Computed values

1. La2RuAl in Cmcm: the learned potential PET-MAD, at its own relaxed structure and not DFT's volume in a learned potential, at its own relaxed structure 24.01 Å³ per atom, formation energy in a learned potential, at its own relaxed structures -0.400 eV per atom, energy above rivals in a learned potential, at its own relaxed structures 77 meV per atom